Computed values

We ran r2SCAN+rVV10 on C4H14N2O11S2U in C2/c and found that its hole mass (along c) is 5.7 m_e and its hole mass (along b) is 20 m_e.
We ran r2SCAN on CsH2F3 in P212121, No. 19 and found that its hole mass (along a) is 29 m_e and its hole mass (along c) is 33 m_e.
When PtPTe in Pbcn, No. 60 is calculated with r2SCAN+rVV10, the hole mass (along a) is 0.54 m_e, the hole mass (along c) is 3.2 m_e and the hole mass (along b) is 4.0 m_e.
We ran r2SCAN on LaAgPF in P4/nmm, No. 129 and found that its hole mass (in the ab plane) is 0.25 m_e and its hole mass (along c) is 4.0 m_e.
When Ni2InGeO6 in P1, No. 1 is calculated with r2SCAN+U, the hole mass (at 17° from the normal to the ab plane) is 3.8 m_e, the hole mass (at 20° from [011]) is 5.0 m_e and the hole mass (at 2° from a) is 12 m_e.
We ran r2SCAN+rVV10 on KAuBrCl2 in C2/m and found that its hole mass (at 14° from the normal to the bc plane) is 1.9 m_e, its hole mass (at 14° from c) is 4.0 m_e and its hole mass (along b) is 4.6 m_e.
When LiGeSbF6 in P3, No. 143 is calculated with r2SCAN+rVV10, the hole mass (in the ab plane) is 12 m_e and the hole mass (along c) is 3.8 m_e.
When NH4La(SO4)2 in P21/m, No. 11 is calculated with r2SCAN, the hole mass (at 22° from [101]) is 8.9 m_e, the hole mass (along b) is 12 m_e and the hole mass (at 7° from [10−1]) is 16 m_e.
We ran r2SCAN on Rb3CaPb2F9 in P-3m1 and found that its hole mass (in the ab plane) is 1.0 m_e and its hole mass (along c) is 1.2 m_e.
When Cs4USe5 in I4, No. 79 is calculated with r2SCAN+rVV10, the hole mass (in the ab plane) is 4.3 m_e and the hole mass (along c) is 12 m_e.
We ran r2SCAN+rVV10 on C8H18I4Si2 in P-1 and found that its hole mass (at 12° from the normal to the ab plane) is 0.80 m_e, its hole mass (at 10° from a) is 1.4 m_e and its hole mass (at 12° from the normal to the ac plane) is 3.1 m_e.
When Sc2TiSe4 in C2/m, No. 12 is calculated with r2SCAN, the hole mass (along b) is 1.0 m_e, the hole mass (at 6° from a) is 1.2 m_e and the hole mass (at 6° from the normal to the ab plane) is 2.5 m_e.
We ran r2SCAN+rVV10 on C20H16MnN6O10 in P-1, No. 2 and found that its hole mass (along a) is 13 m_e.
When LiUIBr4 in C2/m, No. 12 is calculated with r2SCAN+U, the hole mass (along c) is 2.9 m_e.
We ran r2SCAN+rVV10 on chalcopyrite CdGeAs2 in I-42d, No. 122 and found that its hole mass (in the ab plane) is 0.35 m_e and its hole mass (along c) is 0.089 m_e. Experimentally, CdGeAs2 (I-42d) has a hole mass of 0.3 m_e (chalcopyrite, 300 K).
When RaGa2As2O7 in R32 is calculated with r2SCAN, the hole mass (in the ab plane) is 13 m_e and the hole mass (along c) is 1.9 m_e.
We ran r2SCAN on 2H-CuGaO2 in P63/mmc and found that its hole mass (in the ab plane) is 2.4 m_e and its hole mass (along c) is 5.8 m_e.
We ran r2SCAN+rVV10 on CsZnScTe3 in Cmcm and found that its hole mass (along a) is 0.17 m_e, its hole mass (along c) is 0.78 m_e and its hole mass (along b) is 3.2 m_e.
We ran r2SCAN+rVV10 on KNaMgCl4 in P21/m, No. 11 and found that its hole mass (along b) is 0.80 m_e.
When Li3Mn(PO4)2 in C2/c, No. 15 is calculated with r2SCAN+U, the hole mass (along b) is 2.2 m_e, the hole mass (at 7° from c) is 3.6 m_e and the hole mass (at 7° from the normal to the bc plane) is 8.4 m_e.
When BaCoSbO5 in C2/c, No. 15 is calculated with r2SCAN+U, the hole mass (along a) is 1.5 m_e, the hole mass (along b) is 6.2 m_e and the hole mass (normal to the ab plane) is 18 m_e.
We ran r2SCAN+U on Ca2Cr(PO4)2·2H2O in P-1, No. 2 and found that its hole mass (at 7° from a) is 5.0 m_e and its hole mass (at 7° from the normal to the ac plane) is 29 m_e.
We ran r2SCAN+rVV10 on KVOCl4 in C2 and found that its hole mass (at 2° from c) is 1.6 m_e, its hole mass (at 2° from the normal to the bc plane) is 7.7 m_e and its hole mass (along b) is 36 m_e.
We ran r2SCAN on Sr2PdH4 in Pnma, No. 62 and found that its hole mass (along a) is 0.63 m_e, its hole mass (along b) is 0.89 m_e and its hole mass (along c) is 2.9 m_e.